Simulation summary

KLa2AsSe2 (P-3m1) was studied in r2SCAN+rVV10, where its net moment equals 0.00 μB per atom.